{"formula": "amorphous SiO2 with 4.1 OH per nm²", "case": "MoO2Cl2 adsorbed on a full inhibitor layer of tris(dimethylamino)(methyl)silane (bound by SiMe(NMe2)3 + H* → SiC5H15N2* + C2H7N; 1.4 per nm²), less one molecule per cell,, 1.45 nm² cell", "xc": "r2SCAN+rVV10", "remark": "one patch of a glass that a learned potential made; the slab has a lower form", "shortest distance from the molecule's Cl to the surface's H [Å]": 2.33, "shortest distance from the molecule's Mo to the surface's O [Å]": 2.41, "Mo height of the precursor above the pristine layer's top heavy atom [Å]": -1.5, "Bader net charge of the adsorbate [e]": -0.05}